Calculations on a one-layer AlGaS2Se sheet isostructural with α-In2Se3, atomic layers S-Al-Se-Ga-S counted from the bottom (ref. polar phase with the 4-coordinated metal on the bottom, AbCaB stacking with both metals 6-coordinated and the central anion centred, polar-phase lattice constant) with r2SCAN (remark: not checked against measurements) yield an energy relative to the polar phase of 98.69 meV per 5-atom cell.

Calculations on an α-In2Se3-type monolayer of Ga2SeTe2 (Se-Ga-Te-Ga-Te from the bottom) (the polar form is the one with its fourfold metal below, in a form with sixfold metals and the middle anion centred (AbCaB), on the polar form's lattice) with LDA (remark: not checked against measurements; rough, as the gap is nearly or fully closed; the gap closes away from the polar form, so it's sensitive to the k-mesh) yield an energy relative to the polar phase of 105.48 meV per 5-atom cell.